Calculated properties

Calculations on the band of the wag of NH2 bonded to two Ru (one mode per cell) at the reacting site after the step NH3 → NH2* + H* (NH3 dissociates at a bond to H) on clean Ru(0001) (A_cell = 1.0 nm²) with GGA-PBEsol (remark: not checked against measurements; the product may have lower forms) yield an infrared intensity per cell for polarization perpendicular to the surface of 0.0 km/mol.

With r2SCAN+rVV10, we obtain for a short-circuited Zr(0001)/wurtzite AlN(0001)/Zr(0001) capacitor (8 cation planes thick, hcp Zr strained to fit the film, single domain, at the interface that the polarization points away from) (remark: not checked against measurements; an electrode reconstructed; an interface reacted) a N(film)–Zr(electrode) contacts per unit interface area of 72.1 per nm², a minimum d(N–Zr) across the interface (film N, electrode Zr) of 2.23 Å, an average N(film)–Zr(electrode) contact distance of 2.24 Å, an Al(film)–Zr(electrode) contacts per unit interface area of 36.0 per nm², a minimum d(Al–Zr) across the interface (film Al, electrode Zr) of 2.88 Å and an average Al(film)–Zr(electrode) contact distance of 2.89 Å.

With rev-vdW-DF2, we obtain for the reaction NH3* → NH2* + H* on Mo(110) precovered with 4.5 N(CH3)2 per nm² (1.12 nm² cell) (remark: this method missed its lab check on clean surfaces' barriers; the barrier may be too high, as the path starts above the reactants' lowest state; the layer rearranges into a higher form than its reference, and a lower one may exist) a change in transition-state energy from the clean surface, with both energies relative to the gas of 0.54 eV.

Calculations on an O atom (bonded to 1 In, 1 Ga and 2 Zn at 1.91 to 2.35 Å) in amorphous InGaZnO4 (defect-free, quenched sample 7) with LAK on r2SCAN geometries (remark: such values missed their lab check; a learned potential made the glass) yield a ¹⁷O QCC (C_Q) of -1.21 MHz.